{"compound": "AcSnGe", "space_group": "Imma", "method": "r2SCAN", "computed energy gap [eV]": 0.0}
{"compound": "BiZnF7", "space_group": "Imma", "method": "HSE06", "computed energy gap [eV]": 3.1}
{"compound": "La3FeO6", "space_group": "Cmc21", "method": "HSE06", "computed energy gap [eV]": 4.3}
{"compound": "Rb3Sr2TaO6", "space_group": "C2/m", "method": "DD-RSH-CAM with spin-orbit coupling", "computed energy gap [eV]": 6.6}
{"compound": "NiInAlBr6", "space_group": "P21/m", "method": "HSE06", "computed energy gap [eV]": 3.0}
{"compound": "CsY3Bi2Se2", "space_group": "R-3m", "method": "r2SCAN+rVV10", "computed energy gap [eV]": 0.0}
{"compound": "Ti4V2O9", "space_group": "P-3c1", "method": "HSE06", "computed energy gap [eV]": 1.3}
{"compound": "Ti3Te2O12", "space_group": "P-31c", "method": "HSE06", "computed energy gap [eV]": 3.7}
{"compound": "Tl2TaF7", "space_group": "P21/c", "method": "HSE06", "computed energy gap [eV]": 5.9}
{"compound": "GaPaSe4", "space_group": "I41/a", "method": "r2SCAN", "computed energy gap [eV]": 0.7}
{"compound": "YSiTe3", "space_group": "P-31m", "method": "DD-r2SCANH with spin-orbit coupling", "computed energy gap [eV]": 1.1}
{"compound": "CdZn7P16", "space_group": "Pc", "method": "HSE06", "computed energy gap [eV]": 2.0}